DFT results

Q: What does r2SCAN+rVV10 give for a freestanding ZrO2 membrane with (-101) faces and 8 cation layers, derived from the monoclinic P21/c polymorph (adsorbate density 3 NH3/35 Å² on each face) (remark: not checked against measurements; some molecules are loosely bound and turn easily; sensitive to the arrangement of H)?
A: The average bond length in cation layer 1 from the surface with the higher vacuum level is 2.147 Å, the average bond length in cation layer 2 from the surface with the higher vacuum level is 2.147 Å, the average bond length in cation layer 3 from the surface with the higher vacuum level is 2.144 Å, the average bond length in cation layer 4 from the surface with the higher vacuum level is 2.143 Å, the average bond length in cation layer 5 from the surface with the higher vacuum level is 2.143 Å and the average bond length in cation layer 6 from the surface with the higher vacuum level is 2.143 Å.

Task: estimate the r2SCAN+rVV10 result for an unsupported (001) nanosheet comprising 8 cationic layers of t-HfO2 (P42/nmc) (Miller indices referred to a 3.6 × 3.6 × 5.2 Å cell, clean surface) (remark: not checked against measurements).
Answer: average bond length in cation layer 1 from the surface (averaged over both surfaces) 2.040 Å, average bond length in cation layer 2 from the surface (averaged over both surfaces) 2.104 Å, average bond length in cation layer 3 from the surface (averaged over both surfaces) 2.128 Å and average bond length in cation layer 4 from the surface (averaged over both surfaces) 2.135 Å

Task: estimate the r2SCAN+rVV10 result for an isolated slab of 10 cation layers cleaved from bulk rutile TiO2 (P42/mnm) along the (001) plane (2×2 slab, coverage of 4 H2O per 84 Å² on each face) (remark: not checked against measurements).
Answer: average bond length in cation layer 1 from the surface (averaged over both surfaces) 1.875 Å, average bond length in cation layer 2 from the surface (averaged over both surfaces) 1.934 Å, average bond length in cation layer 3 from the surface (averaged over both surfaces) 1.942 Å, average bond length in cation layer 4 from the surface (averaged over both surfaces) 1.948 Å and average bond length in cation layer 5 from the surface (averaged over both surfaces) 1.948 Å

Task: estimate the r2SCAN+rVV10 result for a free-standing (111) film of 8 cation layers cut from monoclinic (P21/c) Hf0.5Zr0.5O2 (Hf and Zr in alternate planes, with 4 H2O taken up on each face per 49 Å² cell) (remark: not checked against measurements; sensitive to the arrangement of H).
Answer: average bond length in cation layer 1 from the surface with the higher vacuum level 2.136 Å, average bond length in cation layer 2 from the surface with the higher vacuum level 2.132 Å, average bond length in cation layer 3 from the surface with the higher vacuum level 2.134 Å, average bond length in cation layer 4 from the surface with the higher vacuum level 2.134 Å, average bond length in cation layer 5 from the surface with the higher vacuum level 2.134 Å and average bond length in cation layer 6 from the surface with the higher vacuum level 2.133 Å

Task: estimate the r2SCAN+rVV10 result for a freestanding (110)-oriented film of rocksalt AlN (Fm-3m, 7 cation layers thick) (unpassivated) (remark: not checked against measurements).
Answer: average bond length in cation layer 1 from the surface (averaged over both surfaces) 1.959 Å, average bond length in cation layer 2 from the surface (averaged over both surfaces) 1.995 Å, average bond length in cation layer 3 from the surface (averaged over both surfaces) 2.017 Å and average bond length in cation layer 4 from the surface (averaged over both surfaces) 2.011 Å

Task: estimate the r2SCAN+rVV10 result for c-CeO2(110) (fluorite, Fm-3m, free-standing slab, 12 cation layers) (unpassivated) (remark: not checked against measurements).
Answer: average bond length in cation layer 1 from the surface (averaged over both surfaces) 2.274 Å, average bond length in cation layer 2 from the surface (averaged over both surfaces) 2.351 Å, average bond length in cation layer 3 from the surface (averaged over both surfaces) 2.348 Å, average bond length in cation layer 4 from the surface (averaged over both surfaces) 2.351 Å, average bond length in cation layer 5 from the surface (averaged over both surfaces) 2.349 Å and average bond length in cation layer 6 from the surface (averaged over both surfaces) 2.350 Å

Q: What does r2SCAN+rVV10 give for a free-standing (01-11) film of 2 cation layers cut from hexagonal (P-3m1) La2O3 (Miller indices referred to a 3.9 × 3.9 × 6.1 Å cell, clean surface) (remark: not checked against measurements)?
A: The average bond length in cation layer 1 from the surface (averaged over both surfaces) is 2.399 Å.

Task: estimate the r2SCAN+rVV10 result for a (100) slab in vacuum with 8 cation layers cleaved from bulk θ-Al2O3 (space group C2/m) (Miller indices referred to a 11.8 × 2.9 × 5.6 Å cell, clean surface) (remark: not checked against measurements).
Answer: average bond length in cation layer 1 from the surface (averaged over both surfaces) 1.839 Å, average bond length in cation layer 2 from the surface (averaged over both surfaces) 1.848 Å, average bond length in cation layer 3 from the surface (averaged over both surfaces) 1.850 Å and average bond length in cation layer 4 from the surface (averaged over both surfaces) 1.849 Å